Computed values

| Compound | Case | Theory | Remark | Energetically favoured charge state with E_F at the top of the Al₀.₂₅Ga₀.₇₅N valence band [e] | Stable charge state at the CBM of Al₀.₂₅Ga₀.₇₅N [e] |
|---|---|---|---|---|---|
| Al vacancy near the Si₃N₄/polar-Al₀.₂₅Ga₀.₇₅N interfaces | 3.2 Å into the Al₀.₂₅Ga₀.₇₅N from interface 1, the metal face, (0001), of Al₀.₂₅Ga₀.₇₅N against Si₃N₄, site bonded to 4 N | r2SCAN | one site in one model; shallow levels aren't counted; a nearby site is lower; a lower state of another sort isn't counted; the defect moves or rebonds away from this site | 0.00 | -3 |